Calculated properties

diamond cubic silicon, oxygen-vacancy pair (O_i–V_Si), charge -1, spin 1/2, about C2v symmetry, nucleus: Si with 4 Si at 2.36 to 2.38 Å, 2.38 Å from the atom with the most spin, mean of 2 alike by r²SCAN on HSE06 geometries → net spin on the atom (in its Voronoi cell) 0.045 electrons
monoclinic HfO2 in P21/c, La on Hf's site next to interstitial H, charge +1, spin 1/2, about C1 symmetry, nucleus: Hf with 7 O at 2.02 to 2.28 Å, 3.91 Å from the atom with the most spin by HSE → net spin on the atom (in its Voronoi cell) 0.005 electrons, net p spin on the atom (in its PAW sphere) 0.002 electrons, net d spin on the atom (in its PAW sphere) 0.002 electrons
alpha-quartz silicon dioxide, aluminum on the silicon site, charge +1, spin 1, about C2 symmetry, nucleus: Si with 4 O at 1.60 to 1.63 Å, 3.87 Å from the atom with the most spin, mean of 2 alike by HSE (remark: HSE06, which gave the structure, may spread the hole too far) → net spin on the atom (in its Voronoi cell) -0.001 electrons, net p spin on the atom (in its PAW sphere) -0.001 electrons, net d spin on the atom (in its PAW sphere) 0.001 electrons
4H-silicon carbide, titanium interstitial defect, 4H polytype, charge +2, spin 1, about C3v symmetry, nucleus: Si with 4 C at 1.88 Å, 3.95 Å from the atom with the most spin, mean of 3 alike by r²SCAN on HSE06 geometries → net spin on the atom (in its Voronoi cell) 0.009 electrons